AgK$_5$O$_2$Po in P4/mmm
functional: WC
elastic constant C13: 16.72 GPa
elastic constant C33: 52.68 GPa
elastic constant C44: 8.08 GPa
Poisson's ratio (Hill average): 0.304
longitudinal speed of sound in a polycrystal: 3.481 km/s
transverse speed of sound in a polycrystal: 1.849 km/s

ScY$_3$Ca$_2$O$_8$ in Cm
functional: PBEsol
energy of formation: -3.45 eV/atom

AlPtCo$_5$W in Amm2
functional: MACE-MPA-0 (machine-learned potential)
volume: 12.2 Å³/atom

Mo$_3$TaSSe$_7$ in Pm
functional: LDA
density of states within about 0.4 eV of the Fermi level: 0.319 states/eV per atom

PbTlGeO$_3$F in P$\bar{6}$m2, at 15 GPa
functional: TM
volume: 16.1 Å³/atom

LaSnO in P4/nmm
functional: HSE12s
density of states within about 0.2 eV of the Fermi level: 0.193 states/eV per atom

CrCa$_3$N$_3$ in Cmcm, on the lattice of Ca3TiN3
functional: r2SCAN
net moment: 0.14 μB/atom

Cd$_3$GeO in Pm$\bar{3}$m
functional: PBEsol
energy of formation: -0.06 eV/atom

Zn$_4$FeLu in F$\bar{4}$3m
functional: HSE06
volume: 16.2 Å³/atom

C$_3$H$_6$CrN$_2$O$_6$ in P2$_1$/m, -0.75% biaxial strain in the (001) plane
functional: r²SCAN+rVV10
lattice constant a: 7.429 Å
lattice constant b: 6.301 Å
lattice constant c: 8.157 Å
density: 2.046 g/cm³
mean distance to the nearest neighbour: 1.194 Å
shortest distance from Cr to its first shell of neighbours: 1.561 Å

BiOsSr$_2$O$_6$ in R$\bar{3}$
functional: r2SCAN
elastic constant C44: 33.14 GPa
largest spin moment on one atom: 2.146 μB
Poisson's ratio (Hill average): 0.377
longitudinal speed of sound in a polycrystal: 4.940 km/s
transverse speed of sound in a polycrystal: 2.193 km/s
elastic Debye temperature: 301.7 K

corundum-type indium sesquioxide, +2.25% shear strain between [0001] and [1-100]
functional: PBEsol
calculated band gap: 1.07 eV
experiment: unstrained In2O3 (corundum type, R-3c): band gap 3.0 eV (approximate)

beta-tin(II) sulfide in Cmcm, +3% biaxial strain in the (001) plane
functional: SCAN+rVV10
calculated smallest direct gap: 0.886 eV
experiment: unstrained SnS (orthorhombic, Pnma): smallest direct gap 1.3 eV

SbNO in I2$_1$2$_1$2$_1$
functional: PBEsol
elastic Debye temperature: 188.6 K

CrHf$_5$N$_6$ in C2/m
functional: r2SCAN
remark: not the ground state; doubtful: the run may have ended in a false, metastable or unconverged electronic or spin state
density of states within about 0.4 eV of the Fermi level: 0.491 states/eV per atom
largest spin moment on one atom: 0.000 μB

V$_3$BaO$_8$ in P2$_1$/m
functional: HLE16
net moment: 0.08 μB/atom